## a free-standing (111) film of 6 cation layers cut from polar orthorhombic (Pca21) Hf0.5Zr0.5O2, polar axis c, Hf and Zr in alternate planes, 1×2 cell, with 2 × (OH⁻ added on the positive face and H⁺ added on the negative face), doped with 1 Si for Hf per 91 Å² cell, dopants in the middle layers
LDA on r2SCAN+rVV10 geometries results
remark: not checked against measurements
Si solution energy E$_{sol}$ (α-cristobalite as source, monoclinic HfO$_2$ as by-product): 1.921 eV per Si